We ran r²SCAN on HSE06 geometries on W on the Zr site in monoclinic ZrO2 (charge -1, spin 3/2, about C1 symmetry, nucleus: O with 3 Zr at 2.14 to 2.25 Å and 1 W at 2.15 Å, 2.15 Å from the atom with the most spin) and found that its ¹⁷O quadrupole coupling constant is -1.72 MHz and its integrated spin magnetization in the atom's Voronoi volume is 0.076 electrons. When a Ti–vacancy defect pair (Ti_Hf–Vac_O) in polar orthorhombic HfO2 in No. 29 (charge -2, spin 1, on the O site with 4 Hf at a mean 2.18 Å, about C1 symmetry, nucleus: O with 3 Hf at 2.03 to 2.13 Å, 3.18 Å from the atom with the most spin) is calculated with r²SCAN on HSE06 geometries (remark: the electron may be partly the host's own), the ¹⁷O quadrupole coupling constant is 1.45 MHz and the integrated spin magnetization in the atom's Voronoi volume is 0.024 electrons. We ran r²SCAN on HSE06 geometries on S on the O site in MgO (charge +1, spin 1/2, about D2h symmetry, nucleus: O with 6 Mg at 2.11 to 2.18 Å, 2.92 Å from the atom with the most spin, mean of 2 alike) and found that its ¹⁷O quadrupole coupling constant is -2.09 MHz and its integrated spin magnetization in the atom's Voronoi volume is 0.132 electrons. When a Ge–Si defect pair (Ge_Al–Si_Al) in alpha-Al2O3 (charge -1, spin 1/2, about C3 symmetry, nucleus: O with 4 Al at 1.87 to 1.99 Å, 2.81 Å from the atom with the most spin, mean of 3 alike) is calculated with r²SCAN on HSE06 geometries (remark: this charge is never the stable one), the ¹⁷O quadrupole coupling constant is 2.37 MHz and the integrated spin magnetization in the atom's Voronoi volume is 0.053 electrons. When Cr on the Ge site in argutite (GeO2) (charge +1, spin 1/2, about D2h symmetry, nucleus: O with 3 Ge at 1.88 to 1.90 Å, 3.44 Å from the atom with the most spin, mean of 4 alike) is calculated with r²SCAN on HSE06 geometries, the ¹⁷O quadrupole coupling constant is 7.87 MHz and the integrated spin magnetization in the atom's Voronoi volume is 0.001 electrons. We ran r²SCAN on HSE06 geometries on an Al–F defect pair (Al_Si–F_O) in hafnon (HfSiO4) (charge -1, spin 1/2, about Cs symmetry, nucleus: O with 1 Si at 1.60 Å and 2 Hf at 2.18 to 2.19 Å, 2.18 Å from the atom with the most spin, mean of 2 alike) (remark: this charge is never the stable one; the sign means little, as η is near 1) and found that its ¹⁷O quadrupole coupling constant is 2.44 MHz. When Re on the Ga site in monoclinic Ga2O3 (charge +1, spin 3/2, on the Ga site with 6 O at a mean 2.00 Å, about Cs symmetry, nucleus: O with 2 Ga at 1.86 to 1.98 Å and 1 Re at 2.00 Å, 2.0 Å from the atom with the most spin, mean of 2 alike) is calculated with r²SCAN on HSE06 geometries, the ¹⁷O quadrupole coupling constant is 4.94 MHz and the integrated spin magnetization in the atom's Voronoi volume is 0.123 electrons. We ran r²SCAN on HSE06 geometries on a B–Na defect pair (B_Si–Na_i) in α-quartz SiO2 (charge +1, spin 1/2, about C1 symmetry, nucleus: O with 1 Si at 1.67 Å and 1 Na at 2.26 Å, with the most spin) (remark: not fully relaxed) and found that its ¹⁷O quadrupole coupling constant is -14.6 MHz and its integrated spin magnetization in the atom's Voronoi volume is 0.863 electrons. We ran r²SCAN on HSE06 geometries on a Sb–Zn defect pair (Sb_Sn–Zn_Sn) in cassiterite (SnO2) (charge +1, spin 1, about C1 symmetry, nucleus: O with 2 Sn at 2.17 to 2.18 Å and 1 Zn at 2.22 Å, 2.9 Å from the atom with the most spin) and found that its ¹⁷O quadrupole coupling constant is -11.0 MHz and its integrated spin magnetization in the atom's Voronoi volume is 0.791 electrons. When a C–W defect pair (C_O–W_Hf) in HfZrO4 in No. 7 (polar orthorhombic phase, Hf and Zr in alternate (001) planes, charge +1, spin 1/2, on the O site with 2 Hf and 1 Zr at a mean 2.11 Å, about C1 symmetry, nucleus: O with 1 Hf at 2.14 Å, 2 Zr at 2.17 to 2.30 Å, 1 W at 2.18 Å and 1 O at 2.44 Å, 2.59 Å from the atom with the most spin) is calculated with r²SCAN on HSE06 geometries (remark: this charge is never the stable one), the ¹⁷O quadrupole coupling constant is -3.43 MHz and the integrated spin magnetization in the atom's Voronoi volume is 0.072 electrons.